Ti3O3N2 in Cmcm, interstitial H, in the growth that favours it most | r2SCAN with HSE06 band edges | formation energy with Fermi level in mid gap 0.16 eV